DFT results

crystal; case; theory; remark; energy of the heaped or upright form less the flat-lying form [eV]
Mo_3/1T-HfS₂ (monolayer); without surface reaction; DFT (PBEsol); "the same calculation in r2SCAN+rVV10 missed its lab check; rests on an intact structure that is metastable against reacting with the surface"; -0.23